DFT results

1. thallium tin triiodide (R3̄, rhombohedral): WC calculated band gap 1.75 eV
2. AlGaInBSb₄ (P222, orthorhombic): SCAN calculated band gap 0.00 eV